Simulation summary

formula  system  functional  remark  change in the same atom's Al 2p binding energy on introducing the defect [eV]
a-Al2O3 on a-InGaZnO4  Al atom (bonded to 4 O at 1.72 to 1.87 Å; bonded to the added O; 3.8 Å into the amorphous Al2O3 from the interface) at interstitial O (charge 0; 2.3 Å into the amorphous Al2O3 from the interface) in a stack  r²SCAN ΔSCF on HSE06 geometries  atoms' shifts narrowly missed their lab check; one small model of the interface; includes a wider rearrangement of the stack; atoms move off their sites; the frozen core made Al's shifts 12% off in test molecules  0.80